Calculated properties

β-phase Si₃N₄ (0001) surface functionalized with NH₂ at 6.0 groups/nm² and NH at 6.0 groups/nm², etch step (*N)2(*NH)ZrF + HF(g) → (*N)2ZrF2···*NH2 (HF adding across the Zr-N back bond (to *NH); Zr in place of the reacting Si atom; the site also has a dative bond to *NH), 1.50 nm² cell; rev-vdW-DF2//r²SCAN+rVV10 (remark: not checked against measurements); initial-state adsorption energy Ead (negative for binding) -0.74 eV; ΔE (separated reactants → product) -1.57 eV
α-cristobalite SiO₂(101) surface with 4.9 single silanol groups/nm², reaction O-H* + SiH2Me2 → O-SiHMe2* + H2 (first ligand exchange), 1.63 nm² cell; HSE06-D3(BJ)//r²SCAN+rVV10 with a ωB97M-V cluster correction (remark: not checked against measurements); reactant Ead (negative for exothermic adsorption) -0.42 eV; reaction energy with reactants and products at infinite separation -1.29 eV; reaction energy ΔEr before product desorption, referenced to the separated reactants -1.34 eV; desorption energy of the gas-phase product 0.06 eV
Ge(110) with a full layer of H, one on each top Ge atom, etch step (*Ge)(*GeH)GeBr2 + Br2(g) → (*GeH)GeBr3 + *GeBr (Br2 breaking the Ge-Ge back bond; once the site has reacted with 1 HBr), 1.36 nm² cell; HSE06-D3(BJ)//r²SCAN+rVV10 (remark: not checked against measurements); binding energy of the reactant on the surface before reaction (negative if bound) -0.49 eV; ΔE_rxn (separated reactants → product) -2.94 eV
bare silicon (001) wafer surface, 2×1 reconstructed, reaction GeH3CH3(g) → GeH2CH3* + H* (dissociative adsorption) at facing atoms of two dimer rows (bare Si and bare Si), 2.36 nm² cell; HSE06-D3(BJ)//r²SCAN+rVV10 (remark: not checked against measurements); pre-reaction adsorption energy, negative when bound -0.79 eV
Si₀.₅Ge₀.₅(100)(2×1) with two H per dimer (one on each atom), etch step (*Ge)2(*SiH)Ge• + IF5(g) → (*Ge)2(*SiH)GeF + IF4(g) (the dangling bond taking F from IF5), 1.22 nm² cell; rev-vdW-DF2//r²SCAN+rVV10 (remark: not checked against measurements; one random arrangement of the alloy); initial-state adsorption energy Ead (negative for binding) -0.33 eV
hydroxylated α-Al₂O₃(0001) with 15.3 bridging OH per nm², reaction O-H* + Si(OMe)4 → O-Si(OMe)3* + MeOH (first ligand exchange), 1.37 nm² cell; rev-vdW-DF2//r²SCAN+rVV10 (remark: not checked against measurements); reactant Ead (negative for exothermic adsorption) -0.76 eV; reaction energy with reactants and products at infinite separation -0.43 eV; net energy change from isolated reactants to isolated products at the most favorable site examined -0.61 eV; reaction energy ΔEr before product desorption, referenced to the separated reactants -1.14 eV; desorption energy of the gas-phase product 0.71 eV